Computed values

[GGA-PBEsol] monoclinic ordered Sn0.2Ge0.8Se (space group Cm): average volume per atom = 23 Å^3/atom
[LDA] orthorhombic Cs2PbSnI6 (space group Pmc2_1), +0.75% biaxial strain in the (001) plane: lattice parameter along the a axis = 4.688 Å, cell length b = 17.36 Å, unit-cell edge length c = 10.07 Å, D_calc = 5.480 g/cc, mean nearest-neighbour (NN) spacing = 3.234 Å, minimum distance from Pb to its nearest neighbors = 3.054 Å
[GGA-PBE] tetragonal ordered Hf0.75Ti0.25O2 (space group I-42m): average volume per atom = 11 Å^3/atom
[MACE-MPA-0 (machine-learned potential)] orthorhombic Ru2CoCu (space group Pmmm): average volume per atom = 13 Å^3/atom
[PBE+U] monoclinic Li2Ti2MnO7 (space group P2_1/m): maximum local spin moment = 3.040 Bohr magnetons
[r²SCAN] tetragonal NaTl2MnO3 (space group P4_2/mnm): total magnetic moment per atom = 0.0 μB per atom
[r²SCAN] AgAu2Sn (space group Pmm2), +1.2% uniaxial strain along [010]: average volume per atom = 19 Å^3/atom
[GGA-PBEsol] GeBi2Se2Te2 (space group I-4m2): average volume per atom = 30 Å^3/atom
[LDA] tetragonal GeSb2Se4 (space group I-4m2): average volume per atom = 25 Å^3/atom
[SevenNet-l3i5 (machine-learned potential)] SiC (space group P-6m2): ΔE relative to R3m = 1231 meV atom⁻¹
[LDA] gray elemental selenium, +2% biaxial strain in the (0001) plane (remark: doubtful: it relaxed to a cell whose proportions differ from the given one's by over 8%): lowest optical phonon frequency at Γ (imaginary shown as negative) = 131.2 cm^-1
[rev-vdW-DF2] tetragonal manganous bromide (space group P4_2/mnm) (remark: not the ground state): average volume per atom = 27 Å^3/atom
[PET-MAD-S 1.6 (machine-learned potential)] fluorite-type AuGa2 (remark: without LO-TO splitting): maximum zone-center phonon frequency (no LO-TO splitting) = 141 cm^-1
[LDA] Au2PdInSn4 (space group P2/m): density of electronic states g(E) within roughly 0.2 eV on either side of the Fermi level = 0.431 states/eV per atom
[GGA-PBEsol] tetragonal Pb2SnSe2Te (space group I4mm) (remark: without LO-TO splitting): maximum zone-center phonon frequency (no LO-TO splitting) = 124 cm^-1
[GGA-PBEsol] HfO2 (space group Pca21): lattice parameter along the a axis = 5.208 Å, cell length b = 4.998 Å, unit-cell edge length c = 5.022 Å, D_calc = 10.70 g/cc, mean nearest-neighbour (NN) spacing = 2.050 Å, minimum distance from O to its nearest neighbors = 2.021 Å [lab value: HfO2 (phase not stated): density = 10.01 g/cm³]